Simulation summary

We ran r²SCAN on orthorhombic Gd7YO12 in #24 (300 K) and found that its phononic part of the thermal conductivity for heat flow along the crystallographic a axis is 9.2 W m⁻¹ K⁻¹, its b-axis lattice thermal conductivity is 9.2 W m⁻¹ K⁻¹ and its c-axis phonon thermal conductivity kph is 9.0 W m⁻¹ K⁻¹.